First-principles data

Crystal, Symmetry, Case, Theory, Remark, Result, experimental value
Y2Si2O7, P21/m, -, PBEsol, -, ΔHf -3.33 eV atom⁻¹, -
SrFeBi2O6, R3, spins 120° spiral, PBEsol, -, largest local spin magnetic moment μ_spin 3.722 μB; energy relative to the FM-initialized state 5.565 meV per Fe atom, -
C₆H₅BrN₂, "P1̄, No. 2", at p = 1 GPa, rVV10, doubtful, directional harmonic mean hole mass ⟨1/mh*⟩⁻¹ 2.869 m₀, -
Ba₂SrAlO (barium strontium aluminum oxide), "P4/mmm, No. 123", -, HSE06, without LO-TO splitting, highest phonon wavenumber at q = 0 (without LO–TO splitting) 245 1/cm, -
ordered In₀.₆Al₀.₄P, "R3m, No. 160", -, PBEsol, -, directional harmonic mean hole mass ⟨1/mh*⟩⁻¹ 0.233 m₀; Hill shear modulus 36.64 GPa; modulus of elasticity (Hill average) 94.35 GPa; stiffness matrix element C11 129.9 GPa; stiffness matrix element C12 49.50 GPa, -
Zr₆RuS (zirconium ruthenium sulfide), "P1̄, No. 2", -, r²SCAN, -, ΔHf -0.53 eV atom⁻¹, -
Mg-Mn-Ir-Pt compound MgMnIrPt, "F4̄3m, No. 216", -, rMS-RPBEl, not the ground state, volume 14.6 Å³ per atom, -
Ge₂SnSe₂Te₂, "C2/m, No. 12", -, rev-vdW-DF2, -, ΔHf -0.07 eV atom⁻¹, -
CsCoS₂ (cesium cobalt sulfide), "Immm, No. 71", -, r²SCAN, -, DOS within ~0.2 eV of EF 0.416 states/eV per atom; DOS spin polarization near EF 58.78 %; largest local spin magnetic moment μ_spin 2.465 μB, -
Cs₂ZrBr₅Cl, "I4mm, No. 107", -, PET-OMAD-S (machine-learned potential), -, min. optical phonon freq. at Γ (imag. as negative) 25.31 1/cm, -
In₂BSbAs₂, "Imm2, No. 44", -, SevenNet-l3i5 (machine-learned potential), without LO-TO splitting, highest phonon wavenumber at q = 0 (without LO–TO splitting) 491 1/cm, -
Mn₂Pd₄InSb (manganese palladium indium antimonide), "R3̄m, No. 166", -, r²SCAN, -, cell length a 4.530 Å; c-axis length 22.16 Å; crystallographic density Dx 9.765 g/cc; average nearest-neighbor distance 2.751 Å, -
ordered GaSb₀.₂₅As₀.₇₅, "P6₃mc, No. 186", lattice parameters set to Ga₄SbP₃ values, r²SCAN, -, average nearest-neighbor distance 2.412 Å; As-site bond length averaged over the 4 nearest neighbours 2.398 Å, -
Mg₂HfGeO₆, "R3, No. 146", ordered R3 structure with 23% unlike-atom pairs, MACE-MPA-0 (machine-learned potential), -, relative energy vs. the R3 ordering with 46% heteroatomic pairs 60.22 meV atom⁻¹, -
Ni-Cu-Al compound Ni₂CuAl, "P4/mmm, No. 123", -, PBEsol, -, stiffness matrix element C13 163.3 GPa; stiffness matrix element C33 236.4 GPa; stiffness matrix element C44 142.2 GPa; isotropic Poisson ratio (VRH) 0.293; longitudinal wave speed cL in a polycrystal 6.300 km s⁻¹; polycrystalline shear wave velocity 3.409 km s⁻¹, -
TaW₃Se₈ (tantalum tungsten selenide), "Pmm2, No. 25", -, GFN1-xTB (tight binding), -, DOS within ~0.4 eV of EF 0.352 states/eV per atom, -
rock-salt SrO, Fm-3m, +2% biaxial strain in the (110) plane, HSE06+BSE, -, lowest direct exciton binding energy 0.436 eV; energy of the first bright exciton 4.412 eV; index of refraction n at a wavelength of 589 nm accounting for electron-hole attraction 2.073, "unstrained SrO (Fm-3m): refractive index = 1.87 (at 589.3 nm, 293 K)"
Co-Pd-Pt compound CoPd₇Pt, "Imm2, No. 44", "AFM, alternating (110) planes", MS-PBEl, -, magnetization M 0.00 μB per atom, -
BaScO₆I, "P312, No. 149", -, HSE06, doubtful, directional harmonic mean hole mass ⟨1/mh*⟩⁻¹ 1.614 m₀, -
SrRuO₃ (strontium ruthenium oxide), "Imma, No. 74", "(010)-plane biaxial strain: +2%, cell clamped out of plane", PBEsol, -, theoretical bandgap energy 0.00 eV, "unstrained SrRuO3 (Pnma): band gap = 0 eV (a metal, no gap)"
Ga3Al3P4N2, P3m1, -, PBEsol, -, K0 103 GPa, -
Fe-Co-Al compound Fe₇Co₂Al₃, "C2/m, No. 12", -, v2-sregTM, -, DOS within ~0.4 eV of EF 0.735 states/eV per atom; DOS spin polarization near EF -27.26 %; largest local spin magnetic moment μ_spin 2.462 μB, -
KBi₂NbO₆ (potassium bismuth niobium oxide), "R3, No. 146", -, HSE06+BSE, -, median energy of optical transitions 5.599 eV, -
AuIn₃As₂S₂, "P4̄m2, No. 115", -, r²SCAN, -, min. optical phonon freq. at Γ (imag. as negative) -33.81 1/cm, -